Simulation summary

Compound  Symmetry  Theory  Remark  Result
F-43m GaP(110) on Pnma GdAlO3(001)  -  r2SCAN+rVV10 with HSE06 band edges  4f levels left out  valence band step from GdAlO₃ to GaP 3.27 eV; conduction band step from GdAlO₃ to GaP -1.35 eV
cubic ZnS(100) covered by IrGe(001)  -  r2SCAN+rVV10  this method failed a lab check: work of separation  separation work 1.23 J/m²
Fm-3m TaN(100) on Fm-3m KCl(100)  -  r2SCAN+rVV10  this method failed a lab check: work of separation  separation work 0.464 J/m²
BeSe(110) covered by TaN(101̄1) (P6̄2m)  -  r2SCAN+rVV10  -  shortest interatomic distance across the interface 1.62 angstrom; interface dipole potential -0.197 eV
SrIn₂P₂(0001) on LuVO₄(100)  -  r2SCAN+rVV10 with HSE06 band edges  -  valence band step from LuVO₄ to SrIn₂P₂ 3.16 eV; conduction band step from LuVO₄ to SrIn₂P₂ -0.264 eV
ZrSiO₄(101) (zircon type)–Rh(111) interface  -  r2SCAN+rVV10  this method failed a lab check: a work of adhesion's change between two substrates  ideal work of separation (W_sep) 1.35 J/m²; work of adhesion (limited to the metal's work of cohesion) 1.35 J/m²; wetting angle θ 120 °
Sb(0001) covered by TiN(100)  -  r2SCAN+rVV10  -  separation work 0.637 J/m²; shortest interatomic distance across the interface 3.03 angstrom; interfacial contact potential -1.42 eV
Zn0.3125Cd0.6875Se/Zn0.5Mg0.5Se0.6875Te0.3125 on Zn0.375Cd0.625Se(001)  -  HSE06 + spin-orbit coupling  -  conduction band step from Zn₀.₃₁₂₅Cd₀.₆₈₇₅Se to Zn₀.₅Mg₀.₅Se₀.₆₈₇₅Te₀.₃₁₂₅ 0.873 eV; valence band step from Zn₀.₅Mg₀.₅Se₀.₆₈₇₅Te₀.₃₁₂₅ to Zn₀.₃₁₂₅Cd₀.₆₈₇₅Se -0.0686 eV; computed energy gap of Zn₀.₃₁₂₅Cd₀.₆₈₇₅Se 1.57 eV; computed energy gap of Zn₀.₅Mg₀.₅Se₀.₆₈₇₅Te₀.₃₁₂₅ 2.37 eV
Pm-3m KTaO3(100) on Imma SiB3(110), fit 2  -  r2SCAN+rVV10 with HSE06 band edges  -  valence band step from SiB₃ to KTaO₃ -2.84 eV; conduction band step from SiB₃ to KTaO₃ -1.60 eV
Ni4GeSi3  P21/m  r²SCAN  -  modulus of rigidity 85 GPa; Young's modulus E 220 GPa
Ca2PbHfO6  P21/c  GGA-PBEsol  -  formation energy from the elements -2.62 eV atom⁻¹
BaZrO₃(110) on BaCeO₃(001)  -  r2SCAN+rVV10 with HSE06 band edges  -  valence band step from BaCeO₃ to BaZrO₃ -0.441 eV; conduction band step from BaCeO₃ to BaZrO₃ 0.340 eV
Hf2V3Si  P63/mmc  GGA-PBEsol  -  crystallographic density Dx 9.57 g/cm³; E_compound − E_competing phases 68 meV/atom; total DOS at the Fermi energy 1.30 per eV per atom
GaSb(110) on PbS(110), fit 3  -  r2SCAN+rVV10 with HSE06 band edges  -  valence band step from PbS to GaSb 0.726 eV; conduction band step from PbS to GaSb 0.897 eV
hexagonal CdS(101̄0) on MnTe(101̄0)  -  r2SCAN+rVV10 with HSE06 band edges  -  valence band step from MnTe to CdS -1.78 eV; conduction band step from MnTe to CdS -0.658 eV
CaTiO₃(010) covered by Pt(100)  -  r2SCAN+rVV10  this method failed a lab check: work of separation  separation work 1.70 J/m²